DFT results

r2SCAN+rVV10 gives Zr6BeBr12 [No. 148] a net magnetic moment of 0.00 μB per atom. r2SCAN+rVV10 gives NbOCl2 [No. 12] a net magnetic moment of 0.00 μB per atom.